{"formula": "Rb2Ga2As2O", "sg": "C2/m, monoclinic", "xc": "DFT-r2SCAN", "formation enthalpy [eV per atom]": -1.00}